First-principles data

Crystal & System & Functional & Remark & C_Q(⁶⁷Zn) [MHz] & Electric-field-gradient (EFG) asymmetry η \\
\hline
amorphous Ga-Zn-O with Ga:Zn = 1:2 & Zn atom (bonded to 4 O; 3.44 Å from the defect) at an O vacancy with one H 2.6 Å away (charge -1; as H on metal; the missing O was bonded to 4 Zn; the metals nearest to the vacant site are Zn at 1.5 Å, Zn at 1.6 Å, Zn at 1.8 Å, Zn at 2.1 Å and Zn at 3.5 Å) & r2SCAN & such values missed their lab check; a learned potential made the glass; metals trap two of the electrons, and in HSE06 such forms are almost never as stable as charge +1 & -23.8 & 0.54 \\
amorphous Ga-Zn oxide (Ga:Zn = 1:5) & Zn atom (bonded to 4 O; 3.34 Å from the defect) at an O vacancy holding one H (charge +1; as H on metal; the missing O was bonded to 1 Ga and 3 Zn; nearest metals Zn at 1.7 Å, Zn at 2.1 Å, Zn at 2.2 Å, Ga at 3.0 Å and Zn at 3.4 Å) & r2SCAN & such values missed their lab check; a learned potential made the glass; the sign means little, as η is near 1 & 20.8 & 0.92 \\